PBEsol gives the orthorhombic Co2Ir (100) surface (space group No. 71) (5.1 Å thin film) (remark: doubtful) a density of states within about 0.2 eV of the Fermi level of 2.389 states/eV per atom.
r²SCAN predicts that a (001) film of HfC (about 12 Å thick, with W for the outermost Hf) has a density of states within about 0.2 eV of the Fermi level of 0.501 states/eV per atom.
PBE predicts that the rhombohedral Ga2Li3 (0001) surface (space group No. 166) (18.4 Å thin film) has a density of states within about 0.2 eV of the Fermi level of 0.353 states/eV per atom.
PBE predicts that the B27 SiTi (100) surface (13.1 Å thin film) has a density of states within about 0.2 eV of the Fermi level of 0.551 states/eV per atom.
vdW-DF-C09 predicts that the orthorhombic O4TaTi (010) surface (space group No. 65) (10.2 Å thin film) has a density of states within about 0.2 eV of the Fermi level of 0.441 states/eV per atom, a spin polarisation near the Fermi level of 71.76 % and a largest spin moment on one atom of 0.588 μB.
PBE gives the monoclinic CaMn5S6 (100) surface (space group No. 12) (16.6 Å thin film) (remark: not the ground state) a density of states within about 0.2 eV of the Fermi level of 0.426 states/eV per atom, a spin polarisation near the Fermi level of 5.56 % and a largest spin moment on one atom of 4.189 μB.
PBE+D3(BJ) predicts that monoclinic PdS2Se4Ta2 (space group No. 12) has a density of states within about 0.2 eV of the Fermi level of 0.195 states/eV per atom.
vdW-DF-cx gives the orthorhombic Co2Fe (001) surface (space group No. 63) (10.2 Å thin film) a density of states within about 0.2 eV of the Fermi level of 1.146 states/eV per atom, a spin polarisation near the Fermi level of -46.58 % and a largest spin moment on one atom of 2.698 μB.
PBEsol predicts that ScTaB2 (space group Pmn21) has a density of states within about 0.2 eV of the Fermi level of 0.512 states/eV per atom.
r²SCAN predicts that rhombohedral C4Hf3Nb (space group No. 166) has a density of states within about 0.2 eV of the Fermi level of 0.227 states/eV per atom.
PBE predicts that the rhombohedral ordered Ta0.5Nb0.5C (010) surface (space group No. 166) (4.7 Å thin film) has a density of states within about 0.2 eV of the Fermi level of 0.570 states/eV per atom.
RPBE predicts that the α-Cr (110) surface (22.1 Å thin film) (remark: doubtful) has a density of states within about 0.2 eV of the Fermi level of 0.809 states/eV per atom.